First-principles data

Within r2SCAN+U, Li3FeV(P2O7)2 (P1) is found to have a NN P–O separation of 1.50 Å, a NN Li–O separation of 1.89 Å, a NN V–O separation of 1.97 Å and a NN Fe–O separation of 1.99 Å.
Within r2SCAN meta-GGA, Pt2MgBa3O9 (P-3m1) is found to have an intraband plasma frequency of 1.34 eV, an rms Fermi velocity ⟨v_F²⟩^(1/2) of 1.42 ×10⁵ m/s, a figure of merit ρ0λ of 41.3 ×10⁻¹⁶ Ω m², a smallest principal plasma frequency of 1.19 eV, a maximum Drude plasma frequency of 1.61 eV and a ρλ product along the best axis of 29.3 ×10⁻¹⁶ Ω m².
Within r2SCAN meta-GGA, MgNi3Ga2 (P6/mmm) is found to have a volume-normalized absorption cross section of a small nanosphere in water (400–700 nm) of 23 μm²/μm³ and a volume-normalized absorption cross section of a small nanosphere in water (700–1350 nm) of 4.1 μm²/μm³.
Within r2SCAN meta-GGA, InCu2Zr2 (P4/mbm) is found to have an average interband ε₂ between 800 and 2500 nm of 32.
MnY2Ge3 (Pmm2) was studied in r2SCAN meta-GGA, where its Mn atomic magnetic moment μ(Mn) equals 3.48 μB.
Eu2GeRuO8 (P1) was studied in HSE06 hybrid DFT, where its calculated bandgap energy equals 2.17 eV.
Within r2SCAN+U+rVV10, Cr3TeI6Cl (P3m1) is found to have a CBM effective mass of 1.60 m_0.
AlNiCoSc (F-43m) was studied in r2SCAN meta-GGA, where its real part of the relative permittivity at 633 nm equals 1.6 and its Im(ε) at 633 nm equals 18.